Computed values

According to PBEsol, a neutral iron-on-aluminum antisite (Fe(Al)) in Li₂FeAlO₄ (No. 31) (32-atom simulation cell) (remark: doubtful) has a calculated widest gap in the density of states around EF of 0.680 eV and a calculated HOMO-LUMO gap of 0.680 eV. According to HSE06, a selenium substitutional on iodine (Se(I)) (site 3 of 3) in Ba₄PI₅ (No. 2) (1-in-15 replacement) has a calculated widest gap in the density of states around EF of 1.271 eV, a calculated HOMO-LUMO gap of 1.201 eV, a net spin magnetic moment per cell of 1 Bohr magnetons and a maximum local spin moment of 0.705 Bohr magnetons. According to HSE06, a selenium substitutional on arsenic (Se(As)) (site 1 of 3) in Ga₈PAs₇ (No. 42) (1-in-21 replacement) has a calculated widest gap in the density of states around EF of 1.357 eV and a calculated HOMO-LUMO gap of 0.000 eV. At the DD-r2SCANH level, a neutral cadmium-on-zinc antisite (Cd(Zn)) in MgCdZn₂O₄ (No. 65) (32-atom simulation cell) shows a calculated widest gap in the density of states around EF of 3.396 eV and a calculated HOMO-LUMO gap of 3.396 eV. At the PBEsol level, Re substituting for Zn in ZnAl2O4 spinel (Fd-3m) (1 in 8) (remark: doubtful: a missing or small moment may come from starting with too little spin, or none) shows a calculated widest gap in the density of states around EF of 3.754 eV and a calculated HOMO-LUMO gap of 0.000 eV. At the PBE0 level, a neutral gallium-on-aluminum antisite (Ga(Al)) (site 1 of 2) in Ga₂Al₂B₃P₇ (No. 8) (42-atom simulation cell) shows a calculated widest gap in the density of states around EF of 2.071 eV and a calculated HOMO-LUMO gap of 2.071 eV. According to HSE06, a bromine substitutional on chlorine (Br(Cl)) in Tl₂InTiCl₆ (No. 148) (1-in-18 replacement) (remark: doubtful) has a calculated widest gap in the density of states around EF of 2.595 eV. According to r²SCAN, a neutral selenium-on-sulfur antisite (Se(S)) (site 1 of 2) in Pb₆S₂SeTe₃ (No. 5) (36-atom simulation cell) has a calculated widest gap in the density of states around EF of 0.807 eV and a calculated HOMO-LUMO gap of 0.807 eV.